{"compound": "Ti2WSi2", "system": "(101)-oriented film, approximately 11 Å thick, indexed in the ordered unit cell, with Hf on the outermost Ti sites", "method": "SOGGA", "density of electronic states g(E) within roughly 0.2 eV on either side of the Fermi level [states/eV per atom]": 0.515}
{"compound": "orthorhombic Ta2O5", "space_group": "Cmmm", "system": "Na_Ta, 1 out of 8", "expt.": "undoped Ta2O5 (phase not stated): band gap 3.9 eV", "method": "HSE06", "calculated maximum bandgap in the neighbourhood of the Fermi energy [eV]": 1.136, "maximum site-projected spin moment [Bohr magnetons]": 0.769}
{"compound": "monoclinic Co8NiPt2", "space_group": "Cm", "method": "HSE06", "calculated electronic band gap [eV]": 0.00}
{"compound": "tetragonal RuCo2Ni3Al6", "space_group": "I4mm", "system": "neutral Va_Ni (site 2 of 3), 24-site supercell", "method": "r2SCAN", "density of electronic states g(E) within roughly 0.4 eV on either side of the Fermi level [states/eV per atom]": 0.299, "DOS spin polarization near EF [%]": 12.03, "net μ_spin per cell [Bohr magnetons]": 4.46, "maximum site-projected spin moment [Bohr magnetons]": 1.147}
{"compound": "triclinic AuAlClBr3", "space_group": "P1", "system": "freestanding sheet, 2 monolayers", "method": "HSE06+D3", "remark": "doubtful", "VBM depth below vacuum [eV]": 7.61}
{"compound": "luzonite Cu3AsS4", "system": "Cr_As, 1 out of 4", "method": "PBEsol+DMFT", "largest long-lived d-shell local moment in the paramagnetic state [Bohr magnetons]": 1.604, "instantaneous d-shell moment (maximum over sites) [Bohr magnetons]": 2.440}
{"compound": "Y6NiGe2", "space_group": "P-62m", "method": "r2SCAN", "density of electronic states g(E) within roughly 0.4 eV on either side of the Fermi level [states/eV per atom]": 1.183, "G_Hill [GPa]": 24.87, "isotropic Young's modulus in the Voigt–Reuss–Hill (VRH) scheme [GPa]": 66.02, "single-crystal elastic constant C11 [GPa]": 92.19, "single-crystal elastic constant C12 [GPa]": 62.68, "single-crystal elastic constant C13 [GPa]": 46.57}
{"compound": "tetragonal Ti3Ru", "space_group": "P4/mmm", "system": "Ta_Ti (14-fold site), 1 out of 24", "method": "r2SCAN+SOC", "substitution energy [eV]": -0.07}
{"compound": "tetragonal YMn2Ga4", "space_group": "I4/mmm", "method": "PBEsol", "remark": "without LO-TO splitting", "highest optical phonon frequency at Γ [cm^-1]": 268}
{"compound": "trigonal HgSbAs(11-20) slab", "space_group": "P3m1", "system": "t_film = 9.9 Å", "method": "PBEsol", "density of electronic states g(E) within roughly 0.2 eV on either side of the Fermi level [states/eV per atom]": 0.113}
{"compound": "orthorhombic CSi4", "space_group": "Imm2", "method": "GFN1-xTB (tight binding)", "atomic volume [Å3/atom]": 17.0}
{"compound": "Ba2Pt2Al", "space_group": "R-3m", "method": "r2SCAN", "density of electronic states g(E) within roughly 0.2 eV on either side of the Fermi level [states/eV per atom]": 0.677}
{"compound": "cubic LaPt4Ag", "space_group": "F-43m", "system": "Zn_Ag, 1 out of 8", "method": "r2SCAN", "substitution energy [eV]": -0.30}
{"compound": "trigonal SrCu2Se2(11-20) slab", "space_group": "P-3m1", "system": "t_film = 6.2 Å", "method": "rev-vdW-DF2", "calculated minimum direct energy gap [eV]": 0.718}
{"compound": "Fe3B2", "space_group": "P4/mbm", "system": "Mn substituting for Fe (4-fold site), 1 in 24", "method": "r2SCAN", "substitution energy [eV]": 0.00}
{"compound": "rhombohedral Ba4ZrTaRu2O12", "space_group": "R-3m", "method": "PBEsol", "remark": "doubtful: the cell and its end members may not have kept one structure", "enthalpy of mixing ΔH_mix from the R-3m end members Ba4ZrRu3O12 and Ba4ZrTa3O12 [meV per atom]": -29.49}
{"compound": "tetragonal YCu4AlGa", "space_group": "I-4m2", "method": "LDA", "density of electronic states g(E) within roughly 0.4 eV on either side of the Fermi level [states/eV per atom]": 0.347}
{"compound": "3R-AgInO2", "method": "PBEsol", "remark": "doubtful: the gap is so narrow that the bands may be inverted", "electron effective mass [mₑ]": 0.30}
{"compound": "monoclinic HfNbCoSi2", "space_group": "C2/m", "method": "r2SCAN", "a-axis lattice constant [Å]": 9.624, "lattice parameter b [Å]": 3.817, "c-axis lattice parameter [Å]": 9.189, "ρ_calc [g cm⁻³]": 8.728, "average nearest-neighbour interatomic distance [Å]": 2.404, "angle between the a and c axes of the conventional cell [deg]": 119.4}
{"compound": "tetragonal TiV5Sb2", "space_group": "P-4m2", "system": "neutral Va_V (site 1 of 2), 32 atoms per supercell, pure elements as reference", "method": "r2SCAN", "defect formation energy [eV]": 1.57}
{"compound": "Fe5Mn2Ni5", "space_group": "C2/m", "method": "PBEsol", "remark": "doubtful", "formation energy from the elements [eV per atom]": 0.01}
{"compound": "tetragonal Sr2Ca2Mg", "space_group": "I4/mmm", "method": "PBEsol", "formation energy from the elements [eV per atom]": -0.01}
{"compound": "tetragonal Zr2Ti3VC6", "space_group": "P4/mmm", "system": "Ta_Ti (site 2 of 2), 1 out of 12", "method": "HSE12s", "density of electronic states g(E) within roughly 0.4 eV on either side of the Fermi level [states/eV per atom]": 0.196}
{"compound": "rhombohedral La2ZnCrO6", "space_group": "R-3", "system": "Al_Zn, 1 out of 4", "method": "PBEsol", "net μ_spin per cell [Bohr magnetons]": 9, "maximum site-projected spin moment [Bohr magnetons]": 1.861}